Computed values

According to HISS, V_N near the SiO2/GaN(1-100) interface (0.5 Å into the GaN from interface 1, at a site bonded to 3 Ga + 1 Si) (remark: one site in one model; the defect moves or rebonds away from this site; includes a wider rearrangement of the stack; the same calculation in HSE06 missed its lab check) has an effective correlation energy U_eff at charge state +2 of -0.85 eV.

At the TASK level, N on O's site near the interface of amorphous Al2O3 on amorphous InGaZnO4 (5.2 Å into the amorphous Al2O3 from interface 2, at a site bonded to 3 Al) (remark: one site in one model; includes a wider rearrangement of the stack; not converged with the cell's size; an unsure charge correction; the same calculation in HSE06 missed its lab check) shows an effective correlation energy U_eff at charge state +2 of 0.02 eV.

At the TASK level, La on Hf's site near the interface of monoclinic HfO2(001) on amorphous SiO2 (0.9 Å into the monoclinic HfO2 from interface 2, at a site bonded to 7 O) (remark: one site in one model; involves a charge at which the stack's own anions bond to each other; the same calculation in HSE06 missed its lab check) shows an effective correlation energy U_eff at charge state 0 of 0.15 eV.

According to hybrid DFT (HSE06), interstitial H near the Al2O3/As-terminated GaAs(001) interface (1.0 Å into the GaAs from interface 2, the lower As-terminated (001) face of GaAs against Al2O3, bonded to 1 As at charge +1, bonded to 1 As at charge -1) (remark: one site in one model; this method missed its lab check) has an effective correlation energy U_eff at charge state 0 of -0.91 eV.

According to hybrid DFT (HSE06), V_As near the interface of Al2O3 with cation-terminated In0.5Ga0.5As(001) (4.9 Å into the In0.5Ga0.5As from interface 1, the upper cation-terminated (001) face of In0.5Ga0.5As against Al2O3, at a site bonded to 2 Ga + 2 In) (remark: one site in one model; includes a wider rearrangement of the stack; not converged with the cell's size; this method missed its lab check) has an effective correlation energy U_eff at charge state +2 of -0.60 eV, an effective correlation energy U_eff at charge state +1 of 1.41 eV, an effective correlation energy U_eff at charge state 0 of -0.14 eV and an effective correlation energy U_eff at charge state -1 of 0.47 eV.

According to TASK, interstitial O near the HfSiO4/Si(001) interface (0.5 Å into the Si from interface 2, the lower (001) face of Si against HfSiO4, bonded to 3 Si at charge +2, bonded to 2 Si at charge -2) (remark: one site in one model; not converged with the cell's size; its depth differs with its charge; the same calculation in HSE06 missed its lab check) has an effective correlation energy U_eff at charge state +1 of -3.19 eV.

At the hybrid DFT (HSE06) level, an O vacancy near the interface of monoclinic ZrO2(001) on amorphous SiO2 (0.6 Å into the amorphous SiO2 from interface 2, at a site bonded to 1 Si + 1 Zr) (remark: one site in one model; this method missed its lab check) shows an effective correlation energy U_eff at charge state 0 of 1.72 eV and an effective correlation energy U_eff at charge state -1 of 0.60 eV.

According to HISS, an Al vacancy near the interface of Al0.5Ga0.5N strained in-plane to the GaN(0001) lattice (3.5 Å into the Al0.5Ga0.5N from interface 2, the N face, (000-1), of GaN against Al0.5Ga0.5N, at a site bonded to 4 N) (remark: one site in one model; a broken-symmetry spin state; the same calculation in HSE06 missed its lab check) has an effective correlation energy U_eff at charge state 0 of 0.24 eV.

At the TASK level, Cu on Si's site near the interface of pseudomorphic Si0.75Ge0.25 on Si(001) (2.0 Å into the Si from interface 1, at a site bonded to 4 Si) (remark: one site in one model) shows an effective correlation energy U_eff at charge state 0 of 0.24 eV, an effective correlation energy U_eff at charge state -1 of 0.52 eV and an effective correlation energy U_eff at charge state -2 of 0.37 eV.

According to HISS, substitutional N on an O site near the amorphous Al2O3/amorphous InGa3Zn2O8 interface (1.1 Å into the amorphous InGa3Zn2O8 from interface 1, at a site bonded to 2 Ga + 1 In) (remark: one site in one model; includes a wider rearrangement of the stack; not converged with the cell's size; an unsure charge correction; its depth differs with its charge; the same calculation in HSE06 missed its lab check) has an effective correlation energy U_eff at charge state +4 of 0.27 eV and an effective correlation energy U_eff at charge state +3 of 0.58 eV.

According to TASK, a vacant N site near the interface of SiO2 on both polar faces of Al0.25Ga0.75N (3.9 Å into the Al0.25Ga0.75N from interface 1, the metal face, (0001), of Al0.25Ga0.75N against SiO2, at a site bonded to 2 Al + 2 Ga) (remark: one site in one model; includes a wider rearrangement of the stack; not converged with the cell's size; an unsure charge correction; the same calculation in HSE06 missed its lab check) has an effective correlation energy U_eff at charge state +2 of -0.18 eV.

According to DFT (r2SCAN), near-interfacial nitrogen vacancy in the Si3N4/Si(111) system (4.5 Å into the amorphous Si3N4 from interface 1, at a site bonded to 3 Si) (remark: one site in one model; the same calculation in HSE06 missed its lab check) has an effective correlation energy U_eff at charge state 0 of -0.92 eV.

According to TASK, interstitially incorporated O close to where an amorphous HfO2 film meets a single layer of WS2 (0.1 Å into the monolayer WS2 from interface 1, bonded to 1 S at charge 0, bonded to 1 H + 1 Hf at charge -2) (remark: one site in one model; the defect moves or rebonds away from this site; its depth differs with its charge; the same calculation in HSE06 missed its lab check) has an effective correlation energy U_eff at charge state -1 of -1.89 eV.

According to HSE06 (relaxed in HSE06), O_i in amorphous InGaZnO4 (at a site where it rests at charge 0 as a peroxide ion, with O bonded to Ga at 2.04 Å, Zn at 2.16 Å, In at 2.27 Å, and O bonded to Ga at 2.06 Å, Ga at 2.15 Å, In at 2.42 Å) (remark: a learned potential made the glass; not checked against measurements, and a related check on crystals missed; one site in one model; includes a lasting rearrangement of the glass; a lower form of another sort isn't counted) has an effective two-electron correlation energy (U_eff) of -0.93 eV.

At the hybrid DFT (HSE06) level, the H interstitial at the SiO2/Si0.75Ge0.25(001) interface (Si0.75Ge0.25 strained to Si) (1.0 Å into the amorphous SiO2 from interface 2, bonded to 1 O at charge +1, bonded to 1 Si at charge -1) (remark: one site in one model; its rebonding leaves an atom further out short of a bond; this method missed its lab check) shows an effective correlation energy U_eff at charge state 0 of -0.03 eV.

At the hybrid DFT (HSE06) level, the H interstitial at the SiO2/Si0.5Ge0.5(001) interface (Si0.5Ge0.5 strained to Si) (8.6 Å into the Si0.5Ge0.5 from interface 1, bonded to 1 Ge + 1 Si at charge +1, bonded to 1 Si at charge -1) (remark: one site in one model; includes a wider rearrangement of the stack; this method missed its lab check) shows an effective correlation energy U_eff at charge state 0 of -0.61 eV.